Calculated properties

Q: What does optPBE-vdW give for 1T-NbTe2?
A: The density of states N(E) averaged over approximately E_F ± 0.4 eV is 0.618 states/eV per atom.

Task: estimate the r2SCAN result for CsAlAsH (P3m1).
Answer: enthalpy of formation -0.57 eV atom⁻¹

Q: What does r2SCAN give for NbZn2Tl (P4/mmm)?
A: The enthalpy of formation is 0.07 eV atom⁻¹.

Q: What does rVV10 give for a sheet of TaSe2 (parallel-stacked bilayer, Se on top of Se)?
A: The work function φ is 4.84 eV.

Q: What does MACE-MPA-0 (machine-learned potential) give for PdPt2NiGe2 (P3m1)?
A: The average volume per atom is 15.3 Å³/atom.

Q: What does rVV10 give for a sheet of SrH2S2 (bilayer, 0° twist, H atop Sr)?
A: The bilayer E_bind per unit area is 0.188 J m-2.

Q: What does LDA give for MgIr2CoC (P4/mmm)?
A: The enthalpy of formation is -0.07 eV atom⁻¹.

Task: estimate the LDA result for BaAgS2 (Cmcm).
Answer: computed energy gap 0.00 eV

Task: estimate the HSE06 result for Ti6ZnSn (P4/mmm) ((1,1) superlattice) (remark: doubtful: it includes the strain energy of another functional's geometry).
Answer: enthalpy of formation -0.15 eV atom⁻¹

Task: estimate the rVV10 result for a sheet of BSe (bilayer, one layer rotated by 180°, Se at the hollow site).
Answer: computed lowest direct bandgap 2.865 eV

Q: What does SG4 give for Pd2AlCu (Pmma) ((4,4) superlattice)?
A: The average volume per atom is 13.5 Å³/atom.

Q: What does r2SCAN give for CdHgTe2 (P3m1) (3 + 3 superlattice)?
A: The polycrystalline shear modulus in the Voigt-Reuss-Hill approximation is 13.43 GPa, the polycrystalline Young's modulus (Hill) is 36.22 GPa, the VRH Poisson's ratio is 0.349, the aggregate compressional wave velocity V_P is 2.949 km/s, the polycrystalline transverse sound velocity is 1.421 km/s and the θ_D from elastic constants is 144.7 K.

Q: What does r²SCANh give for In2SeS (Pmn21) ((2,2) superlattice)?
A: The median of the optical transition energies is 4.759 eV.

Q: What does PBEsol give for Cu6TiIn (P21/m) ((2,2) superlattice)?
A: The enthalpy of formation is -0.05 eV atom⁻¹.

Task: estimate the WC result for Zn2Cd2S2SeTe (C2) (1 + 1 superlattice).
Answer: enthalpy of formation -0.58 eV atom⁻¹

Task: estimate the PBEsol result for YLuGe2 (Pmma) ((1,1) superlattice).
Answer: computed energy gap 0.00 eV

Q: What does r2SCAN give for BaCaSi4 (P6/mmm) (2 + 2 superlattice)?
A: The average volume per atom is 22.6 Å³/atom.

Task: estimate the r2SCAN result for ZnWN2 (P63mc).
Answer: density of states N(E) averaged over approximately E_F ± 0.4 eV 0.040 states/eV per atom

Q: What does SevenNet-0 (machine-learned potential) give for ScInAl2Sb4 (P3m1) ((2,2) superlattice)?
A: The enthalpy of formation is -0.22 eV atom⁻¹.

Q: What does vdW-DF-cx give for cubic perovskite CaNbO3 (remark: doubtful: it includes the strain energy of another functional's geometry)?
A: The enthalpy of formation is -3.02 eV atom⁻¹.

Q: What does HSE06 give for Hf2Al3 (Fdd2)?
A: The computed energy gap is 0.00 eV.

Task: estimate the MS-PBEl result for Cs2MoI3Br3 (P-3m1) ((2,2) superlattice).
Answer: density of states N(E) averaged over approximately E_F ± 0.4 eV 0.444 states/eV per atom, spin polarization near E_F 79.15 % and maximum atom-resolved spin moment 1.847 μB

Q: What does HSE06+D3 give for a sheet of VSe2H (bilayer, 0° twist, Se atop V)?
A: The a-axis lattice constant is 3.207 Å, the z_max − z_min of the atomic positions is 10.03 Å and the vertical separation of the two layer centers is 6.701 Å.

Q: What does SG4 give for LaZrP2 (R-3m)?
A: The density of states N(E) averaged over approximately E_F ± 0.4 eV is 0.373 states/eV per atom.

Task: estimate the RPA@r²SCAN result for SrLaNO (R3m).
Answer: enthalpy of formation -2.15 eV atom⁻¹

Q: What does r2SCAN give for Ni3Sn (P63/mmc)?
A: The density of states N(E) averaged over approximately E_F ± 0.4 eV is 0.786 states/eV per atom.

Q: What does r²SCAN+D3(BJ) give for ZrWSe4 (Cm)?
A: The mean interatomic distance between tungsten and its 6 nearest neighbouring atoms is 2.563 Å.

Task: estimate the HISS result for a sheet of CrSCl (two layers, turned 180°, Cl over Cr) (remark: doubtful).
Answer: electron affinity (EA) 5.72 eV

Task: estimate the HSEsol result for L12 TiPd3 (Pm-3m).
Answer: density of states N(E) averaged over approximately E_F ± 0.4 eV 0.546 states/eV per atom

Task: estimate the PBEsol result for GeScBiS2Te2 (Imm2) ((1,1) superlattice).
Answer: computed energy gap 0.00 eV

Q: What does r2SCAN give for NbN (P-62m)?
A: The enthalpy of formation is -1.39 eV atom⁻¹.
In experiments on NbN (phase not stated), the formation enthalpy is -236.4 kJ/mol, or -1.225 eV/atom (298.15 K).

Q: What does PBEsol give for VFeNiPt (P4/mmm) ((2,2) superlattice) (remark: doubtful)?
A: The density is 12.16 g cm⁻³, the mean distance to the closest neighbouring atom is 2.540 Å, the a-axis lattice constant is 3.685 Å, the cell length c is 14.50 Å, the mean interatomic distance between platinum and its 12 nearest neighbouring atoms is 2.647 Å and the mean interatomic distance between nickel and its 12 nearest neighbouring atoms is 2.537 Å.